First-principles data

compound; system; theory; remark; result
substitutional C on the Si site near the SiO2/4H-SiC(11-20) interface; at a depth of 2.1 Å in amorphous SiO2 from interface 2, 4-fold coordinated by O; HSE06; "one site in one model; includes a wider rearrangement of the stack; its rebonding leaves an atom further out short of a bond; involves a charge that breaks a bond of the interface's own; not converged with the cell's size; its depth differs with its charge; this method missed its lab check"; "(-1/-2) charge transition level above the VBM of 4H-SiC 2.28 eV; -1/-2 transition level below the CBM of 4H-SiC 0.85 eV; thermodynamic transition level ε(-1/-2) relative to the valence band maximum of amorphous SiO2 4.43 eV; (-1/-2) charge transition level below the CBM of amorphous SiO2 3.04 eV"
interstitial H near the interface of Al2O3 on 4H-SiC(0001); 5.1 Å into the 4H-SiC from interface 2, the C face, (000-1), of 4H-SiC against Al2O3, bonded to 1 C + 1 Si at charge +1, bonded to 3 Si at charge -1; TASK; "one site in one model; a metastable level in HSE06; the same calculation in HSE06 missed its lab check"; "(+1/0) charge transition level above the VBM of 4H-SiC 2.08 eV; (0/-1) charge transition level above the VBM of 4H-SiC 0.79 eV"